First-principles data

BAlN2 [P-6m2, no. 187] | rSCAN | calculated electronic band gap 3.14 eV
ScSb3Se4Te2, 2D sheet | PBEsol (remark: doubtful) | IP 5.17 eV
ordered GaP0.25As0.75 [P3m1, no. 156], external pressure of 1.5 GPa | PBE | (V − V0)/V0 -2.199 %
VTa5N6 [P-6, no. 174] | PET-MAD-S 1.6 (machine-learned potential) | elastic constant C44 172.3 GPa | Poisson's ratio (Hill) 0.249 | longitudinal wave velocity of the polycrystalline aggregate 6.146 km s⁻¹ | transverse sound velocity vt of the polycrystalline aggregate 3.552 km s⁻¹ | Debye temperature from elastic wave velocities 525.9 K